DFT results

GGA-PBE run on CeTi2Ga2Sb (P4mm), at 2 GPa finished: calculated band gap = 0.0 eV
GGA-PBEsol run on t-ZrO2, ε_[100] = +1%, uniaxial finished: calculated band gap = 3.9 eV [observed: unstrained ZrO2 (tetragonal, P42/nmc): band gap 5.8 eV]
GGA-PBE run on Ba2TiMoO6 (P4/mmm), -0.5% biaxial strain in the (001) plane finished: calculated band gap = 0.0 eV
PBE0@PBE run on NaLaHfSnO6 (I-4), +1.6% strain along the [110] axis, no transverse cell relaxation finished: calculated band gap = 6.7 eV
mBJ run on InGaAl2O6 (R3), +1.5% biaxial strain in the (0001) plane finished: calculated band gap = 4.9 eV
HSE06@PBE run on PbSi2N4 (Cc) finished: calculated band gap = 1.9 eV
HSE06@PBE run on KAgH2O2 (Pma2) finished: calculated band gap = 2.8 eV
HSE run on Rb2PtC2 (P-3m1) finished: calculated band gap = 1.8 eV
PBE+D3 run on CuBiAsCl (R3m), 1 GPa finished: calculated band gap = 0.5 eV
HSE run on zinc-blende BP (F-43m), +0.75% biaxial strain in the (001) plane finished: calculated band gap = 1.9 eV [observed: unstrained BP (F-43m): band gap 2.1 eV (indirect)]
HSE06@PBE run on β-Ge3N4, ε_[0001] = +2.4%, uniaxial finished: calculated band gap = 3.1 eV
GGA-PBE run on AgInSeTe (I212121), under biaxial strain of -2.4% in the (001) plane finished: calculated band gap = 0.0 eV
GW (G₀W₀@PBE) run on LiZnP (F-43m), -2% biaxial strain in the (001) plane finished: calculated band gap = 1.7 eV [observed: unstrained LiZnP (half-Heusler, F-43m): band gap 2.04 eV]
GGA-PBE run on In2NP (R-3m) finished: calculated band gap = 0.0 eV
PBE+D3(BJ) run on Li4AgCuBi2 (R3m) finished: calculated band gap = 0.0 eV
PBE0@PBE run on GeSiO4 (Cmmm), +2.4% uniaxial strain along [001], other dimensions held finished: calculated band gap = 5.4 eV